Calculated properties

[DFT (LDA)] Na2MgCdF6 [R3]: CBM effective mass = 0.65 m0